{"compound": "HgAsP", "space_group": "C2221", "system": "temperature: 600, bands: hse06, carriers: holes, doping: 19", "method": "phonons at Γ and the response to a field (r2SCAN+rVV10)", "static permittivity, as AMSET was given it": 18.0, "polar phonon's effective energy [meV]": 10}
{"compound": "Au3Bi2Lu3Sb2", "space_group": "No. 199", "system": "temperature: 600, bands: hse06, carriers: holes, doping: 19", "method": "phonons at Γ and the response to a field (r2SCAN+rVV10)", "static permittivity, as AMSET was given it": 37.2, "polar phonon's effective energy [meV]": 12}
{"compound": "BeSnAsP", "space_group": "Cc", "method": "phonons at Γ and the response to a field (r2SCAN)", "static permittivity, as AMSET was given it": 12.5, "polar phonon's effective energy [meV]": 34}
{"compound": "Si2Te3", "space_group": "P1", "system": "temperature: 900, bands: hse06, carriers: electrons, doping: 19", "method": "phonons at Γ and the response to a field (r2SCAN+rVV10)", "static permittivity, as AMSET was given it": 8.3, "polar phonon's effective energy [meV]": 25}
{"compound": "BaSe2", "space_group": "C2/c", "system": "temperature: 600, bands: hse06, carriers: electrons, doping: 19", "method": "phonons at Γ and the response to a field (r2SCAN+rVV10)", "static permittivity, as AMSET was given it": 10.8, "polar phonon's effective energy [meV]": 16}
{"compound": "SSe3", "space_group": "No. 152", "system": "temperature: 600, bands: hse06, carriers: holes, doping: 19", "method": "phonons at Γ and the response to a field (r2SCAN+rVV10)", "static permittivity, as AMSET was given it": 9.5, "polar phonon's effective energy [meV]": 17}
{"compound": "BiMg3N", "space_group": "No. 194", "system": "temperature: 600, bands: hse06, carriers: holes, doping: 19", "method": "phonons at Γ and the response to a field (r2SCAN+rVV10)", "static permittivity, as AMSET was given it": 28.1, "polar phonon's effective energy [meV]": 39}
{"compound": "Sb2TeSe2", "space_group": "R3m", "system": "temperature: 600, bands: hse06, carriers: electrons, doping: 19", "method": "phonons at Γ and the response to a field (r2SCAN+rVV10)", "static permittivity, as AMSET was given it": 127.1, "polar phonon's effective energy [meV]": 20}
{"compound": "Ag2ZnGeTe4", "space_group": "I-4", "system": "temperature: 300, bands: hse06, carriers: electrons, doping: 19", "method": "phonons at Γ and the response to a field (r2SCAN)", "static permittivity, as AMSET was given it": 13.9, "polar phonon's effective energy [meV]": 19}
{"compound": "Cu2CdGeSe2S2", "space_group": "C2", "method": "phonons at Γ and the response to a field (r2SCAN)", "static permittivity, as AMSET was given it": 12.5, "polar phonon's effective energy [meV]": 25}
{"compound": "CoGePa", "space_group": "No. 216", "system": "temperature: 900, bands: hse06, carriers: holes, doping: 19", "method": "phonons at Γ and the response to a field (r2SCAN)", "static permittivity, as AMSET was given it": 61.5, "polar phonon's effective energy [meV]": 18}
{"compound": "SSn", "space_group": "No. 198", "system": "temperature: 300, bands: hse06, carriers: holes, doping: 19", "method": "phonons at Γ and the response to a field (r2SCAN+rVV10)", "static permittivity, as AMSET was given it": 17.2, "polar phonon's effective energy [meV]": 30}